formula, symmetry, case, theory, remark, result
Cu2MgS4Si, Pmn21, "Ga-for-Mg substitution, 1/4 substitution", hybrid DFT (HSE06), doubtful: it includes the strain energy of another functional's geometry, substitution energy E_sub 2.90 eV
cubic CaSiO3 perovskite, Pm-3m, "Re substituting for Si, 1 in 8", DFT (LDA), -, total spin magnetic moment of the cell 3 Bohr magnetons; largest atomic spin magnetic moment 1.840 Bohr magnetons
MgCd3Zn2Te6, Cm, -, MACE-MPA-0 (machine-learned potential), -, polycrystalline shear modulus in the Voigt-Reuss-Hill approximation 14.00 GPa; E_VRH 37.30 GPa; max. Γ phonon freq. (computed cell) 231.6 cm^-1; Poisson's ratio (Hill) 0.333; longitudinal acoustic velocity (polycrystalline average) 3.305 km/s; S-wave velocity of the polycrystalline material 1.656 km/s
ScIn6GaN8, C2/m, "neutral Sc-on-In antisite (site 3 of 3), 32-atom cell, from the pure elements", mBEEF, doubtful: it includes the strain energy of another functional's geometry, E_form -4.53 eV